When a single Cu adatom on the Cu_0.75Bi_0.25 surface alloy on Cu(111) (alloyed in the top layer only) is calculated with r2SCAN+rVV10 (remark: the added element's arrangement is assumed), the distance to the closest Cu atom at the transition state for the easiest surface hop is 2.25 Å, the saddle-point height over the outermost atom of the clean surface, lowest-energy hopping path is 1.02 Å, the Bader charge at the saddle point of the lowest-barrier hop is 0.07 e and the unsigned Hirshfeld spin moment of the adatom in the transition state for the easiest hop is 0.00 Bohr magnetons.
We ran LAK on ScNiGa2 [Cmcm] (after r2SCAN structural relaxation, unit cell with a < c < b) and found that its ballistic-limit conductance per cross-sectional area, current crossing the (111) plane is 0.537 ×10¹⁵ S/m².
We ran PBEsol on rutile TiO2 with 2 In for Ti and 1 W for Ti in 8 formula units (lowest arrangement found, stress-free, space group Imm2, the ideal rutile cell's axes a ≤ b) (remark: not checked against measurements; the cell is polar, so this may be a frozen ferroelectric's response; undoped rutile TiO2 comes out much too soft; includes local shifts around the defects) and found that its P_ionic from formal oxidation states is 13.9 μC cm⁻².
When interstitial H (charge 0; as H on metal; nearest metals Zn at 1.6 Å, In at 2.2 Å, Ga at 2.5 Å, Ga at 3.1 Å and Ga at 3.2 Å) in amorphous In-Ga-Zn-O (In:Ga:Zn = 1:3:2) is calculated with LAK on r2SCAN geometries (remark: not checked against measurements; a learned potential made the glass; the structure isn't a minimum in HSE06; this form is never the stable one in HSE06), the root-mean-square width of the entire electron spin resonance spectrum arising from indium, gallium and hydrogen hyperfine interactions is 7.0 mT, the overall ESR hyperfine broadening from In, Ga and H nuclei (standard deviation σ, single dominant nucleus excluded) is 4.7 mT and the effective fraction of the ~170-atom cell over which the spin is delocalised (participation ratio) is 0.080.